Calculated properties

Q: What does an optimally tuned hybrid (PBE-based, with a spin-orbit correction) give for Au3Rb3As2 (space group R-3m)?
A: The calculated direct–fundamental bandgap difference (optimally tuned hybrid functional) is 0.03 eV.

Task: estimate the an optimally tuned hybrid (PBE-based, with a spin-orbit correction) result for PbPoB2O6 (space group R-3).
Answer: calculated direct–fundamental bandgap difference (optimally tuned hybrid functional) 0.08 eV

Task: estimate the an optimally tuned hybrid (PBE-based, with a spin-orbit correction) result for Ag3LiBr4 (space group Pm-3m).
Answer: calculated direct–fundamental bandgap difference (optimally tuned hybrid functional) 1.71 eV

Task: estimate the an optimally tuned hybrid (PBE-based) result for corundum (Al2O3).
Answer: calculated direct–fundamental bandgap difference (optimally tuned hybrid functional) 0.00 eV, optimally tuned short-range exact-exchange fraction 35.6 % and spread of the Wannier function used for tuning 0.83 Å²

Q: What does an optimally tuned hybrid (PBE-based, with a spin-orbit correction) give for Pb2Cs2O3 (space group I213)?
A: The calculated direct–fundamental bandgap difference (optimally tuned hybrid functional) is 0.00 eV.

Q: What does an optimally tuned hybrid (PBE-based, with a spin-orbit correction) give for Li3AuS2 (space group Ibam)?
A: The calculated direct–fundamental bandgap difference (optimally tuned hybrid functional) is 0.00 eV.

Task: estimate the an optimally tuned hybrid (PBE-based) result for P2O3 (space group Fdd2).
Answer: calculated direct–fundamental bandgap difference (optimally tuned hybrid functional) 0.00 eV, optimally tuned short-range exact-exchange fraction 43.0 % and spread of the Wannier function used for tuning 2.71 Å²

Q: What does an optimally tuned hybrid (PBE-based, with a spin-orbit correction) give for Hg2GeSe4 (space group I-4)?
A: The calculated direct–fundamental bandgap difference (optimally tuned hybrid functional) is 0.00 eV.

Q: What does an optimally tuned hybrid (PBE-based) give for CaS2C2N2 (space group Pm)?
A: The calculated direct–fundamental bandgap difference (optimally tuned hybrid functional) is 0.34 eV, the optimally tuned short-range exact-exchange fraction is 43.1 % and the spread of the Wannier function used for tuning is 3.14 Å².

Q: What does an optimally tuned hybrid (PBE-based, with a spin-orbit correction) give for AcMgGeH (space group P-6m2)?
A: The calculated direct–fundamental bandgap difference (optimally tuned hybrid functional) is 0.00 eV.

Q: What does an optimally tuned hybrid (PBE-based, with a spin-orbit correction) give for Ni3Ta2S8 (space group Pbam)?
A: The calculated direct–fundamental bandgap difference (optimally tuned hybrid functional) is 0.20 eV.

Q: What does an optimally tuned hybrid (PBE-based, with a spin-orbit correction) give for Li5OBr3 (space group Immm)?
A: The calculated direct–fundamental bandgap difference (optimally tuned hybrid functional) is 0.00 eV.

Task: estimate the an optimally tuned hybrid (PBE-based, with a spin-orbit correction) result for CsPbI3 (space group Cmcm).
Answer: calculated direct–fundamental bandgap difference (optimally tuned hybrid functional) 0.05 eV

Q: What does an optimally tuned hybrid (PBE-based, with a spin-orbit correction) give for CdBeTe2 (space group I-42d)?
A: The calculated direct–fundamental bandgap difference (optimally tuned hybrid functional) is 0.00 eV.

Q: What does an optimally tuned hybrid (PBE-based, with a spin-orbit correction) give for demicheleite-(I) (BiSI) (space group Pnma)?
A: The calculated direct–fundamental bandgap difference (optimally tuned hybrid functional) is 0.02 eV.

Q: What does an optimally tuned hybrid (PBE-based, with a spin-orbit correction) give for CsICl2 (space group R-3m)?
A: The calculated direct–fundamental bandgap difference (optimally tuned hybrid functional) is 0.25 eV.

Task: estimate the an optimally tuned hybrid (PBE-based, with a spin-orbit correction) result for Cr2AgLi3O8 (space group C2/m).
Answer: calculated direct–fundamental bandgap difference (optimally tuned hybrid functional) 0.00 eV

Q: What does an optimally tuned hybrid (PBE-based, with a spin-orbit correction) give for 3R-In2ZnS4?
A: The calculated direct–fundamental bandgap difference (optimally tuned hybrid functional) is 0.00 eV.

Task: estimate the an optimally tuned hybrid (PBE-based, with a spin-orbit correction) result for Th2Rb2P3F (space group R-3m).
Answer: calculated direct–fundamental bandgap difference (optimally tuned hybrid functional) 0.00 eV

Task: estimate the an optimally tuned hybrid (PBE-based, with a spin-orbit correction) result for TaLaSiO6 (space group P312).
Answer: calculated direct–fundamental bandgap difference (optimally tuned hybrid functional) 0.00 eV

Task: estimate the an optimally tuned hybrid (PBE-based, with a spin-orbit correction) result for BaTl2S2 (space group R-3m).
Answer: calculated direct–fundamental bandgap difference (optimally tuned hybrid functional) 0.00 eV

Q: What does an optimally tuned hybrid (PBE-based, with a spin-orbit correction) give for GaZn3NaO5 (space group P1)?
A: The calculated direct–fundamental bandgap difference (optimally tuned hybrid functional) is 0.00 eV.

Task: estimate the an optimally tuned hybrid (PBE-based, with a spin-orbit correction) result for WSc2O6 (space group P212121).
Answer: calculated direct–fundamental bandgap difference (optimally tuned hybrid functional) 0.06 eV

Q: What does an optimally tuned hybrid (PBE-based, with a spin-orbit correction) give for CsLiN2H4 (space group P6222)?
A: The calculated direct–fundamental bandgap difference (optimally tuned hybrid functional) is 0.05 eV.